Computed values

Calculations on RbUO₂(AsO₄) [C2/c] with r2SCAN shifted to the HSE06 gap yield a direct absorption onset at α = 1 μm⁻¹ of 4.82 eV, a calculated excess of the optical onset over the energy gap of 0.33 eV, a direct absorption onset at α = 10 μm⁻¹ of 5.26 eV, a direct optical absorption coefficient α at λ = 589 nm of 0.00 per μm and a maximum theoretical PV efficiency for a 0.5-micrometer-thick absorber (direct absorption only) of 0.0 %. With r2SCAN shifted to the HSE06 gap, we obtain for Ca₂Ti₆O₁₁N₂ [Cm] a direct absorption onset at α = 1 μm⁻¹ of 3.94 eV, a calculated excess of the optical onset over the energy gap of 0.34 eV, a direct absorption onset at α = 10 μm⁻¹ of 4.08 eV, a direct optical absorption coefficient α at λ = 589 nm of 0.00 per μm and a maximum theoretical PV efficiency for a 0.5-micrometer-thick absorber (direct absorption only) of 0.1 %.